BaCaHgP2 (Cmc2_1) by r²SCAN+rVV10 shifted to the HSE06 gap => static index of refraction (electronic only) 3.15, high-frequency dielectric constant 9.92, refractive index n (λ = 589 nm) 3.78, static electronic birefringence 0.137, double refraction for 589 nm light 0.315, lowest photon energy with direct absorption coefficient α_dir ≥ 1 μm⁻¹ 1.42 eV
CuGaMg2S4 (I-42m) by r²SCAN shifted to the HSE06 gap => static index of refraction (electronic only) 2.22, high-frequency dielectric constant 4.92, refractive index n (λ = 589 nm) 2.32, static electronic birefringence 0.063, double refraction for 589 nm light 0.086, reciprocal dispersive power 14
Hg1201 (P4/mmm) by r²SCAN shifted to the HSE06 gap => static index of refraction (electronic only) 2.23, high-frequency dielectric constant 4.97, refractive index n (λ = 589 nm) 2.59, static electronic birefringence 0.020, double refraction for 589 nm light 0.383, lowest photon energy with direct absorption coefficient α_dir ≥ 1 μm⁻¹ 2.51 eV
Co3VSe2S2 (Cmm2) by r²SCAN shifted to the HSE06 gap => static index of refraction (electronic only) 3.14, high-frequency dielectric constant 9.89, refractive index n (λ = 589 nm) 4.15, static electronic birefringence 0.372, double refraction for 589 nm light 0.345, lowest photon energy with direct absorption coefficient α_dir ≥ 1 μm⁻¹ 1.78 eV
Ca5PbSe6 (C2/m) by r²SCAN+rVV10 shifted to the HSE06 gap => static index of refraction (electronic only) 2.42, high-frequency dielectric constant 5.84, refractive index n (λ = 589 nm) 2.56, static electronic birefringence 0.004, double refraction for 589 nm light 0.006, reciprocal dispersive power 13
Ba2CaS2I2 (I4/mmm) by r²SCAN+rVV10 shifted to the HSE06 gap => static index of refraction (electronic only) 2.07, high-frequency dielectric constant 4.27, refractive index n (λ = 589 nm) 2.14, static electronic birefringence 0.014, double refraction for 589 nm light 0.014, reciprocal dispersive power 20
čejkaite (sodium uranyl tricarbonate) (Cc) by r²SCAN shifted to the HSE06 gap => static index of refraction (electronic only) 1.66, high-frequency dielectric constant 2.75, refractive index n (λ = 589 nm) 1.68, static electronic birefringence 0.082, double refraction for 589 nm light 0.099, reciprocal dispersive power 33 [expt.: Na4UO2(CO3)3 (phase not stated): refractive index 1.531 (at 589 nm, least principal value)]
Br2Cl6I3Sb (P-1) by r²SCAN+rVV10 shifted to the HSE06 gap => static index of refraction (electronic only) 2.18, high-frequency dielectric constant 4.74, refractive index n (λ = 589 nm) 2.42, static electronic birefringence 0.617, double refraction for 589 nm light 0.870, lowest photon energy with direct absorption coefficient α_dir ≥ 1 μm⁻¹ 2.19 eV